Computed values

We ran SevenNet-l3i5 (machine-learned potential) on Zr₂SO₃ (Pmn2₁, orthorhombic) (remark: doubtful: the cell and its end members may not have kept one structure) and found that its ZrO₂–ZrS₂ mixing energy (Pnma endmembers as reference) is 140.7 meV atom⁻¹.